Calculated properties

BaRh2Zn2 (#139) | BEEF-vdW | density of electronic states g(E) within roughly 0.4 eV on either side of the Fermi level 0.510 states/eV per atom
AgSbS2 (100) (#99), 5.5 Å thick film | WC | ionisation energy 5.23 eV
MgLa2HfO6 (11-20) (#148), 5.7 Å thick film | r²SCAN (remark: doubtful: the reference from which the result counts may be unsound) | surface energy γ 1.15 J m-2
Sr2Pd2Bi3 (C2/m), (100) surface, 5.3 Å film | WC (remark: doubtful) | work function Φ 2.37 eV
La6CN2 (110) (#2), 9.3 Å thick film | HSE06 (remark: doubtful: the cells may differ in a second way, such as a distortion that only some of them made, so their differences needn't come from the stated change) | work function Φ 2.56 eV
CdSn3O4 (P21/m), N substituting for O (site 1 of 4), 1 in 16 | r²SCAN+D3(BJ) | a-axis length 7.306 Å | b 4.062 Å | unit-cell parameter c 9.378 Å | mean distance between the dopant and its 4 nearest neighbours 2.154 Å | change in cell volume per atom 0.158 %
ordered MgTe0.5S2.5 (#15) | r²SCAN | a-axis length 12.09 Å | b 6.686 Å | unit-cell parameter c 8.870 Å | theoretical density 3.188 g/cm^3 | average nearest-neighbor distance 2.397 Å | conventional unit cell angle β 102.1 degrees
Y8CuTe4Se3 (R-3m), neutral Te vacancy (site 2 of 2), 32-atom cell, from the pure elements | PBEsol | defect formation enthalpy ΔH_f 3.45 eV
Sr2Rh3Sn (#166) | HSE06 | density of electronic states g(E) within roughly 0.4 eV on either side of the Fermi level 0.413 states/eV per atom
VMo4 (0001) (#166), 8.9 Å thick film | r²SCAN | work function Φ 3.95 eV
CoNi5 (#38), Pd_{Ni} center (site 5 of 5), 1 in every 30 substituted | r²SCAN | density of electronic states g(E) within roughly 0.4 eV on either side of the Fermi level 1.245 states/eV per atom | spin polarization P close to the Fermi level -76.46 % | total spin moment per cell 32.18 Bohr magnetons | max. atomic spin moment m_s 2.046 Bohr magnetons
LuAuIn (#157) | PBEsol | density of electronic states g(E) within roughly 0.4 eV on either side of the Fermi level 0.323 states/eV per atom
SrHg3 (P63/mmc), Ba substituting for Sr, 1 in 6 | HSE06 (remark: doubtful: it includes the strain energy of another functional's geometry) | substitutional energy -0.06 eV
Ba6Sr8Ni (R-3), (0001) surface, 13.9 Å film | r²SCAN | density of electronic states g(E) within roughly 0.2 eV on either side of the Fermi level 1.196 states/eV per atom
BaGeAs2 (110) (#122), 7.9 Å thick film | r²SCAN+D3(BJ)-ATM | ionisation energy 4.13 eV
Zr4C2SiSn (#187), V_{C}^0 center, 32-atom supercell | r²SCAN | density of electronic states g(E) within roughly 0.4 eV on either side of the Fermi level 0.429 states/eV per atom
AgFeO2 (001) (#15), 9.9 Å thick film | HISS (remark: doubtful: the run may have ended in a false, metastable or unconverged electronic or spin state) | magnetic moment 0.50 μB/atom
Pd9Ag2Sn (#123), Cd_{Sn} center, 1 in every 4 substituted | r²SCAN | a-axis length 4.003 Å | unit-cell parameter c 11.69 Å | mean distance between the dopant and its 12 nearest neighbours 2.817 Å | change in cell volume per atom -0.121 %
ordered In0.75Ga0.25Se (#156), Hg_{Ga} center, 1 in every 4 substituted | rev-vdW-DF2 (remark: doubtful: the moment doesn't fit the electron count, so bands are partly filled on this k-mesh) | total spin moment per cell 0.541 Bohr magnetons | max. atomic spin moment m_s 0.030 Bohr magnetons
Heusler TaCo2Al (110), 8.3 Å thick film | HISS (remark: doubtful: it includes the strain energy of another functional's geometry) | surface energy γ 2.76 J m-2
Nb2AgAuIn2 (Amm2) | PET-OMat-S (machine-learned potential) | cell volume per atom 19.3 Å3/atom
NaCl-type ThN | r²SCAN | E_f -1.74 eV/atom; vs observed: formation enthalpy = -90.6 kcal/mol (298 K, derived using literature Th3N4 formation enthalpy and assumed heat capacity change, N2 equilibrium pressure)
CeNi2Si2 (#139), Ce_{Ni}^0 center, 25-atom supercell | r²SCAN | density of electronic states g(E) within roughly 0.4 eV on either side of the Fermi level 1.224 states/eV per atom
Sc3Ru2Ir (110) (#123), 4.5 Å thick film | PBEsol | work function Φ 3.19 eV
MgMnCu2S4 (100) (#121), 8.0 Å thick film | HSE06 | electron affinity 4.91 eV
Y2HfO5 (C2/c), In substituting for Hf, 1 in 4 | r²SCAN+D3(BJ) | total spin moment per cell 1 Bohr magnetons | max. atomic spin moment m_s 0.128 Bohr magnetons
Ba5Ca (110) (#38), 9.1 Å thick film | HSE06 (remark: doubtful: the cells may differ in a second way, such as a distortion that only some of them made, so their differences needn't come from the stated change) | work function Φ 2.28 eV
TaW3N4 (#5) | HSE06 | E_f -0.37 eV/atom
CdZn5Te6 (#8) | PBEsol | cell volume per atom 28.9 Å3/atom
BaIr4Ge6 (#121) | HSE12 | computed band gap 0.00 eV
BaAu2GaAl (#119) | r²SCAN | E_f -0.63 eV/atom
ordered Zr3Ga0.5Al0.5 (#187), Ga_{Zr}^0 center (site 1 of 2), 48-atom supercell | SG4 | density of electronic states g(E) within roughly 0.4 eV on either side of the Fermi level 0.908 states/eV per atom